Simulation summary

formula & space group & system & functional & remark & substitution energy E$_{sub}$ [eV] \\
\hline
lanthanum orthoantimonate & C2/c, no. 15 & substitutional barium on the lanthanum site, 1-in-8 replacement & SevenNet-l3i5 (machine-learned potential) & - & 3.63 \\
Ge2 Rh4 Zn1 & P4/mmm, no. 123 & substitutional indium on the zinc site, 1-in-4 replacement & hybrid DFT (HSE06) & - & 1.03 \\
In2GaP3 & Pmm2 & As substituting for P (site 4 of 4), 1 in 12 & DFT (PBEsol) & - & 0.13 \\
MoSTe & Pnma & Br substituting for S, 1 in 8 & optB88-vdW & doubtful: it includes the strain energy of another functional's geometry & 1.45 \\
Al1 Bi1 O3 & P4mm, no. 99 & substitutional cadmium on the aluminum site, 1-in-8 replacement & r²SCAN+D3(BJ)-ATM & - & 7.06 \\
Mg2Zn5S7 & R3m & Cd substituting for Zn (site 5 of 5), 1 in 15 & hybrid DFT (HSE06) & doubtful: it includes the strain energy of another functional's geometry & 0.46 \\
Ge1 Sn1 V6 & Pm$\bar{3}$, no. 200 & substitutional gallium on the tin site, 1-in-4 replacement & rVV10 & doubtful: it includes the strain energy of another functional's geometry & -0.67 \\
Ge2 In1 Yb2 & P4/mbm, no. 127 & substitutional cadmium on the indium site, 1-in-6 replacement & hybrid DFT (HSE06) & doubtful: it includes the strain energy of another functional's geometry & 0.21 \\
Co2Al5 & P63/mmc & Pt substituting for Co (12-fold site), 1 in 8 & DFT (PBEsol) & - & -0.79 \\
Ca2 Ga2 O5 & Ima2, no. 46 & substitutional phosphorus on the oxygen site (6-fold site), 1-in-20 replacement & hybrid DFT (HSE06) & - & 6.91 \\
Ir5 Sn7 & I4mm, no. 107 & substitutional gallium on the tin site (site 2 of 3), 1-in-21 replacement & hybrid DFT (HSE06) & doubtful: it includes the strain energy of another functional's geometry & 0.09 \\
Ru3CoAl4 & P4/mmm & Pt substituting for Co, 1 in 4 & r²SCAN-L & doubtful: it includes the strain energy of another functional's geometry & -1.10 \\
C8 Mo1 Si3 Ta4 & P3m1, no. 156 & substitutional germanium on the carbon site (site 4 of 8), 1-in-24 replacement & PET-OMat-S (machine-learned potential) & - & 0.54 \\
SiGe & R3 & Co substituting for Si (site 3 of 4), 1 in 24 & MACE-MPA-0 (machine-learned potential) & - & 1.41 \\
AuIn2 & Fm-3m & W substituting for Au, 1 in 8 & rev-vdW-DF2 & doubtful: it includes the strain energy of another functional's geometry & 3.44 \\
Al2 In1 N6 Sc3 & Pmmm, no. 47 & substitutional silicon on the aluminum site, 1-in-8 replacement & DFT (PBEsol) & - & 1.69 \\
Co1 Mg6 Sn2 & P$\bar{6}$2m, no. 189 & substitutional aluminum on the magnesium site (13-fold site), 1-in-18 replacement & DFT (r2SCAN) & doubtful & 0.22 \\
InGaAlAs3 & C2 & Sn substituting for As (next to 1 Al, 1 Ga and 2 In), 1 in 18 & DFT (PBEsol) & - & 1.55 \\
InGa2AlAs4 & Pmm2 & Si substituting for Ga (site 1 of 2), 1 in 8 & DFT-LDA & doubtful: it includes the strain energy of another functional's geometry & 1.25 \\
Ba1 Pt1 Zn3 & I4mm, no. 107 & substitutional silver on the zinc site (5-fold site), 1-in-15 replacement & hybrid DFT (HSE06) & - & 0.04 \\
Ag1 Al1 Cd1 Te3 & Cm, no. 8 & substitutional tin on the aluminum site, 1-in-6 replacement & DFT (r2SCAN) & - & 1.41 \\
Ag3VS3Se & R3m & Mg substituting for Ag, 1 in 12 & GAM & doubtful: it includes the strain energy of another functional's geometry & -1.49 \\
MoSi2-type Ti$_{2}$Pd & I4/mmm, no. 139 & substitutional zirconium on the titanium site, 1-in-18 replacement & r²SCAN+rVV10 & - & 0.21 \\
Nb1 Sn4 Ta1 & I4/mcm, no. 140 & substitutional arsenic on the tin site, 1-in-16 replacement & DFT (PBEsol) & - & -0.24 \\